We ran r2SCAN+rVV10 on triclinic C12H24MnN10O10 in P-1 and found that its bulk over shear modulus is 2.20, its longitudinal sound speed is 4.31 km/s, its transverse sound speed is 2.29 km/s, its mean sound speed is 2.56 km/s, its Debye temperature is 371 K and its minimum lattice thermal conductivity is 1.2 W/(m K). We ran r²SCAN on half-Heusler MnPdSb in F-43m (remark: metallic, and in good metals electrons carry most of the heat) and found that its bulk over shear modulus is 3.50, its longitudinal sound speed is 4.24 km/s, its transverse sound speed is 1.93 km/s, its mean sound speed is 2.17 km/s, its Debye temperature is 239 K and its minimum lattice thermal conductivity is 0.61 W/(m K). We ran r²SCAN on Ba3Ga2Al4 in P-6m2 (remark: metallic, and in good metals electrons carry most of the heat) and found that its bulk over shear modulus is 1.42, its longitudinal sound speed is 4.34 km/s, its transverse sound speed is 2.62 km/s, its mean sound speed is 2.89 km/s, its Debye temperature is 276 K and its minimum lattice thermal conductivity is 0.55 W/(m K). When orthorhombic RbFe2Te3 in Cmcm is calculated with r2SCAN+rVV10, the bulk over shear modulus is 1.97, the longitudinal sound speed is 2.54 km/s, the transverse sound speed is 1.40 km/s, the mean sound speed is 1.56 km/s, the Debye temperature is 147 K and the minimum lattice thermal conductivity is 0.30 W/(m K). When monoclinic YSiF7 in P2_1/c is calculated with r²SCAN, the bulk over shear modulus is 1.54, the longitudinal sound speed is 5.93 km/s, the transverse sound speed is 3.50 km/s, the mean sound speed is 3.87 km/s, the Debye temperature is 502 K and the minimum lattice thermal conductivity is 1.4 W/(m K). When rhombohedral Hf3TiS8 in R-3m is calculated with r2SCAN+rVV10, the bulk over shear modulus is 1.82, the longitudinal sound speed is 3.55 km/s, the transverse sound speed is 2.00 km/s, the mean sound speed is 2.22 km/s, the Debye temperature is 236 K and the minimum lattice thermal conductivity is 0.53 W/(m K). We ran r²SCAN on rhombohedral IrPt2Sn4 in R-3m (remark: metallic, and in good metals electrons carry most of the heat) and found that its bulk over shear modulus is 2.93, its longitudinal sound speed is 3.99 km/s, its transverse sound speed is 1.93 km/s, its mean sound speed is 2.17 km/s, its Debye temperature is 234 K and its minimum lattice thermal conductivity is 0.57 W/(m K). When tetragonal ScTi2Ru3 in P4/mmm is calculated with r²SCAN (remark: metallic, and in good metals electrons carry most of the heat), the bulk over shear modulus is 2.07, the longitudinal sound speed is 6.34 km/s, the transverse sound speed is 3.44 km/s, the mean sound speed is 3.84 km/s, the Debye temperature is 463 K and the minimum lattice thermal conductivity is 1.2 W/(m K). We ran r²SCAN on monoclinic Y4Ga5Ge2 in P2/m (remark: metallic, and in good metals electrons carry most of the heat) and found that its bulk over shear modulus is 1.86, its longitudinal sound speed is 4.72 km/s, its transverse sound speed is 2.64 km/s, its mean sound speed is 2.94 km/s, its Debye temperature is 315 K and its minimum lattice thermal conductivity is 0.72 W/(m K). We ran r²SCAN on tetragonal Co4RhGa5 in P4/mmm (remark: metallic, and in good metals electrons carry most of the heat) and found that its bulk over shear modulus is 2.07, its longitudinal sound speed is 5.75 km/s, its transverse sound speed is 3.12 km/s, its mean sound speed is 3.48 km/s, its Debye temperature is 452 K and its minimum lattice thermal conductivity is 1.3 W/(m K). When triclinic La4NiFe3O12 in P-1 is calculated with r2SCAN+U (remark: metallic, and in good metals electrons carry most of the heat), the bulk over shear modulus is 2.23, the longitudinal sound speed is 6.31 km/s, the transverse sound speed is 3.34 km/s, the mean sound speed is 3.74 km/s, the Debye temperature is 486 K and the minimum lattice thermal conductivity is 1.4 W/(m K). When trigonal Ba3ScIr2O9 in P-3m1 is calculated with r²SCAN, the bulk over shear modulus is 1.96, the longitudinal sound speed is 5.95 km/s, the transverse sound speed is 3.28 km/s, the mean sound speed is 3.66 km/s, the Debye temperature is 459 K and the minimum lattice thermal conductivity is 1.2 W/(m K). When tetragonal Sr2Pt4Si2As in I-4m2 is calculated with r²SCAN (remark: metallic, and in good metals electrons carry most of the heat), the bulk over shear modulus is 2.62, the longitudinal sound speed is 4.12 km/s, the transverse sound speed is 2.07 km/s, the mean sound speed is 2.33 km/s, the Debye temperature is 256 K and the minimum lattice thermal conductivity is 0.63 W/(m K). When triclinic C7H10CoN2O11 in P-1 is calculated with r2SCAN+U+rVV10, the bulk over shear modulus is 2.16, the longitudinal sound speed is 4.46 km/s, the transverse sound speed is 2.38 km/s, the mean sound speed is 2.66 km/s, the Debye temperature is 381 K and the minimum lattice thermal conductivity is 1.2 W/(m K). We ran r²SCAN on tetragonal Ag3Au4Sn in I4/mmm (remark: metallic, and in good metals electrons carry most of the heat) and found that its bulk over shear modulus is 6.34, its longitudinal sound speed is 3.14 km/s, its transverse sound speed is 1.14 km/s, its mean sound speed is 1.29 km/s, its Debye temperature is 146 K and its minimum lattice thermal conductivity is 0.44 W/(m K). When Li13P4N10Cl3 in Fm-3m is calculated with r²SCAN, the bulk over shear modulus is 1.76, the longitudinal sound speed is 7.44 km/s, the transverse sound speed is 4.23 km/s, the mean sound speed is 4.70 km/s, the Debye temperature is 628 K and the minimum lattice thermal conductivity is 1.8 W/(m K). When tetragonal Ba2Ag4Ga3Sn in P-4m2 is calculated with r²SCAN (remark: metallic, and in good metals electrons carry most of the heat), the bulk over shear modulus is 3.22, the longitudinal sound speed is 3.32 km/s, the transverse sound speed is 1.55 km/s, the mean sound speed is 1.75 km/s, the Debye temperature is 180 K and the minimum lattice thermal conductivity is 0.43 W/(m K). When rhombohedral InRhF6 in R-3 is calculated with r²SCAN, the bulk over shear modulus is 1.43, the longitudinal sound speed is 3.84 km/s, the transverse sound speed is 2.31 km/s, the mean sound speed is 2.56 km/s, the Debye temperature is 323 K and the minimum lattice thermal conductivity is 0.85 W/(m K). We ran r2SCAN+rVV10 on tetragonal Ni5GeS2 in I4/mmm (remark: metallic, and in good metals electrons carry most of the heat) and found that its bulk over shear modulus is 1.50, its longitudinal sound speed is 4.35 km/s, its transverse sound speed is 2.59 km/s, its mean sound speed is 2.87 km/s, its Debye temperature is 359 K and its minimum lattice thermal conductivity is 0.94 W/(m K). We ran r²SCAN on monoclinic Ag3InF7 in Cm and found that its bulk over shear modulus is 4.48, its longitudinal sound speed is 3.69 km/s, its transverse sound speed is 1.53 km/s, its mean sound speed is 1.73 km/s, its Debye temperature is 212 K and its minimum lattice thermal conductivity is 0.64 W/(m K). We ran r2SCAN+rVV10 on C14H14Cl2N4Zn in P21 and found that its bulk over shear modulus is 1.96, its longitudinal sound speed is 3.73 km/s, its transverse sound speed is 2.05 km/s, its mean sound speed is 2.29 km/s, its Debye temperature is 313 K and its minimum lattice thermal conductivity is 0.92 W/(m K). We ran r²SCAN on monoclinic Sr2PdGa2 in C2/m (remark: metallic, and in good metals electrons carry most of the heat) and found that its bulk over shear modulus is 3.32, its longitudinal sound speed is 3.37 km/s, its transverse sound speed is 1.56 km/s, its mean sound speed is 1.76 km/s, its Debye temperature is 176 K and its minimum lattice thermal conductivity is 0.41 W/(m K). We ran r²SCAN on RbSm(CO3)2 in C2/c and found that its bulk over shear modulus is 2.42, its longitudinal sound speed is 4.69 km/s, its transverse sound speed is 2.42 km/s, its mean sound speed is 2.71 km/s, its Debye temperature is 334 K and its minimum lattice thermal conductivity is 0.91 W/(m K). We ran r²SCAN on cubic CrFeRuGe in F-43m (remark: metallic, and in good metals electrons carry most of the heat) and found that its bulk over shear modulus is 1.66, its longitudinal sound speed is 6.35 km/s, its transverse sound speed is 3.67 km/s, its mean sound speed is 4.07 km/s, its Debye temperature is 523 K and its minimum lattice thermal conductivity is 1.4 W/(m K). We ran r2SCAN+rVV10 on tetragonal CuZnMnSnSe4 in I-4 and found that its bulk over shear modulus is 4.85, its longitudinal sound speed is 3.71 km/s, its transverse sound speed is 1.49 km/s, its mean sound speed is 1.69 km/s, its Debye temperature is 173 K and its minimum lattice thermal conductivity is 0.44 W/(m K). We ran r²SCAN on Y2Co2In in Cmmm (remark: metallic, and in good metals electrons carry most of the heat) and found that its bulk over shear modulus is 1.84, its longitudinal sound speed is 4.48 km/s, its transverse sound speed is 2.51 km/s, its mean sound speed is 2.80 km/s, its Debye temperature is 302 K and its minimum lattice thermal conductivity is 0.69 W/(m K). When orthorhombic Al5O3N3 in Pmm2 is calculated with r²SCAN, the bulk over shear modulus is 1.89, the longitudinal sound speed is 8.70 km/s, the transverse sound speed is 4.84 km/s, the mean sound speed is 5.39 km/s, the Debye temperature is 716 K and the minimum lattice thermal conductivity is 2.0 W/(m K). When tetragonal Ni6GaSe2 in I4mm is calculated with r²SCAN (remark: metallic, and in good metals electrons carry most of the heat), the bulk over shear modulus is 2.16, the longitudinal sound speed is 5.11 km/s, the transverse sound speed is 2.74 km/s, the mean sound speed is 3.06 km/s, the Debye temperature is 386 K and the minimum lattice thermal conductivity is 1.1 W/(m K). When orthorhombic VNi5 in Cmmm is calculated with r²SCAN (remark: metallic, and in good metals electrons carry most of the heat), the bulk over shear modulus is 2.44, the longitudinal sound speed is 6.34 km/s, the transverse sound speed is 3.26 km/s, the mean sound speed is 3.65 km/s, the Debye temperature is 493 K and the minimum lattice thermal conductivity is 1.5 W/(m K). When Ti12GaAl3 in Pmmm is calculated with r²SCAN (remark: metallic, and in good metals electrons carry most of the heat), the bulk over shear modulus is 1.87, the longitudinal sound speed is 6.53 km/s, the transverse sound speed is 3.64 km/s, the mean sound speed is 4.06 km/s, the Debye temperature is 473 K and the minimum lattice thermal conductivity is 1.2 W/(m K). When tetragonal La4AgZn in P4/mmm is calculated with r²SCAN (remark: metallic, and in good metals electrons carry most of the heat), the bulk over shear modulus is 1.70, the longitudinal sound speed is 3.16 km/s, the transverse sound speed is 1.81 km/s, the mean sound speed is 2.01 km/s, the Debye temperature is 191 K and the minimum lattice thermal conductivity is 0.38 W/(m K). We ran r²SCAN on alpha-CaAlF5 in C2/c and found that its bulk over shear modulus is 2.12, its longitudinal sound speed is 6.88 km/s, its transverse sound speed is 3.70 km/s, its mean sound speed is 4.13 km/s, its Debye temperature is 523 K and its minimum lattice thermal conductivity is 1.4 W/(m K).